First-principles data

Compound	Space group	System	Theory	Remark	Result
zircon-type hafnium(IV) silicate	-	silicon-aluminum pair (Si_Hf–Al_Si), charge 0, spin 1/2, about C1 symmetry, nucleus: Si with 6 O at 1.78 to 1.93 Å and 1 Si at 2.62 Å, part of the defect, 1.78 Å from the atom with the most spin	r2SCAN on HSE06 geometries	a lower, rearranged state exists	spin density integrated over the atom's Voronoi cell -0.007 electrons
disilicon dinitride oxide	Cmc21, no. 36	fluorine-fluorine pair (F_O–F_O), charge -1, spin 1/2, about Cs symmetry, nucleus: Si with 1 O at 1.64 Å and 3 N at 1.72 to 1.73 Å, 3.03 Å from the atom with the most spin, mean of 2 alike	PBEsol on HSE06 geometries	this charge is never the stable one	spin density integrated over the atom's Voronoi cell 0.011 electrons
alpha-quartz germanium oxide	P3121, no. 152	fluorine-fluorine pair (F_O–F_O), charge +1, spin 1/2, about C1 symmetry, nucleus: Ge with 4 O at 1.73 to 1.74 Å, 3.39 Å from the atom with the most spin	DD-PBE0 on HSE06 geometries	this charge is never the stable one	spin density integrated over the atom's Voronoi cell 0.016 electrons
gallium monoarsenide	-	vanadium replacing gallium, charge 0, spin 1, about Td symmetry, nucleus: Ga with 4 As at 2.45 to 2.46 Å, 4.02 Å from the atom with the most spin, mean of 12 alike	hybrid DFT (HSE06)	-	spin density integrated over the atom's Voronoi cell 0.005 electrons; s-orbital spin population in the atom's PAW sphere 0.003 electrons; p-projected spin magnetization within the atom's PAW sphere 0.004 electrons; d-orbital spin population in the atom's PAW sphere -0.001 electrons
HfO2	Pca21	Al on Hf's site next to a vacancy of O, charge 0, spin 1/2, on the O site with 4 Hf at a mean 2.18 Å, about C1 symmetry, nucleus: Hf with 6 O at 2.03 to 2.25 Å, 3.42 Å from the atom with the most spin	r2SCAN on HSE06 geometries	the electron may be partly the host's own	spin density integrated over the atom's Voronoi cell 0.141 electrons
monoclinic zirconium oxide	P21/c, no. 14	nickel replacing zirconium, charge -1, spin 1/2, about C1 symmetry, nucleus: Ni with 6 O at 1.86 to 2.19 Å, part of the defect and with the most spin	DD-PBE0 on HSE06 geometries	-	spin density integrated over the atom's Voronoi cell 0.979 electrons
4H-carborundum	P63mc, no. 186	magnesium-chlorine pair (Mg_Si–Cl_C), 4H polytype, charge 0, spin 1/2, on the hexagonal site of C and the quasi-cubic site of Si, about C1 symmetry, nucleus: Si with 4 C at 1.88 to 1.89 Å and 1 Si at 2.61 Å, 2.61 Å from the atom with the most spin	r2SCAN on HSE06 geometries	-	spin density integrated over the atom's Voronoi cell 0.054 electrons
A-type lanthanum(III) oxide	-	zirconium replacing lanthanum, charge 0, spin 1/2, about Cs symmetry, nucleus: La with 7 O at 2.32 to 2.79 Å, 3.72 Å from the atom with the most spin	hybrid DFT (HSE06)	this charge is never the stable one	spin density integrated over the atom's Voronoi cell 0.008 electrons; s-orbital spin population in the atom's PAW sphere 0.001 electrons; d-orbital spin population in the atom's PAW sphere 0.004 electrons; Nf↑ − Nf↓ in the atom's PAW sphere 0.002 electrons
alpha-quartz silicon(IV) oxide	-	sulfur-phosphorus pair (S_O–P_Si), charge 0, spin 1/2, about C1 symmetry, nucleus: Si with 4 O at 1.61 to 1.63 Å, 3.09 Å from the atom with the most spin	PBEsol on HSE06 geometries	this charge is never the stable one	spin density integrated over the atom's Voronoi cell 0.005 electrons
beta-trisilicon tetranitride	-	silicon-carbon pair (Si_N–C_N), charge -1, spin 1/2, on the N site with 3 Si at a mean 1.73 Å and the N site with 3 Si at a mean 1.73 Å, about C1 symmetry, nucleus: Si with 3 N at 1.74 to 1.79 Å and 1 C at 1.86 Å, 2.79 Å from the atom with the most spin	DD-PBE0 on HSE06 geometries	this charge is never the stable one	spin density integrated over the atom's Voronoi cell 0.070 electrons
rutile titanium(IV) oxide	-	rhenium replacing titanium, charge 0, spin 3/2, about D2h symmetry, nucleus: O with 2 Ti at 1.95 Å and 1 Re at 2.00 Å, 2.0 Å from the atom with the most spin, mean of 4 alike	r2SCAN on HSE06 geometries	-	spin density integrated over the atom's Voronoi cell 0.094 electrons
germanium	-	substitutional copper, at the measured lattice, charge 0, spin 1/2, about Cs symmetry, nucleus: Cu with 4 Ge at 2.30 to 2.38 Å, part of the defect and with the most spin	hybrid DFT (HSE06)	probably depends on the cell's size; sensitive to the k-mesh	spin density integrated over the atom's Voronoi cell 0.139 electrons; s-orbital spin population in the atom's PAW sphere -0.001 electrons; p-projected spin magnetization within the atom's PAW sphere 0.025 electrons; d-orbital spin population in the atom's PAW sphere 0.047 electrons